| Formula | System | Method | Result |
|---|---|---|---|
| additional Cl adatom on Ru(0001) already carrying 6.9 Cl atoms/nm² | 1.02 nm² cell | rev-vdW-DF2 | net atoms-in-molecules (AIM) charge of the adsorbate -0.42 e; work function shift upon adsorption -0.01 eV; maximum harmonic vibrational wavenumber of the adsorbate 251 cm-1 |
| CH2C(CH2)NCCHN adsorbed on Ni-terminated δ-Ni2Si(100) (axes b < a < c) | - | rev-vdW-DF2 | net atoms-in-molecules (AIM) charge of the adsorbate -1.25 e; adsorption-induced work function change at a coverage of one adsorbate per 1.05 nm² -0.28 eV; maximum harmonic vibrational wavenumber of the adsorbate 3077 cm-1 |